DFT results

Within PBE0@PBE, a sheet of Bi4SSe3Te2 (C2/m) (2 layers) is found to have an electron affinity (EA) of 4.48 eV.